[PBE] Sn₃TiS₇Se, V_Sn⁰ (next to 5 S and 1 Se) in a sheet, vs. pure elements, 36 atoms/cell: energy of formation = 2.82 eV
[PBE+D3(BJ)] Hf2PS2Cl in Pm, sheet, 1 layer (remark: doubtful): electron affinity (EA) = 5.14 eV